DFT results

According to ωB97M-V/SMD//B3LYP-D4 with no outer waters, the [Zn(C3H4N2)(H2O)5]²⁺ complex in water (octahedral, singlet, ligand bound by 1 ring N, protonated at ring N; ligand, in any protonation state: pyrazole) has a Zn–ligand Wiberg bond order (ring N donor) of 0.17, a lowest Zn–OH2 Wiberg bond index of 0.10 and a greatest Zn–O_w Wiberg index among the water ligands of 0.11.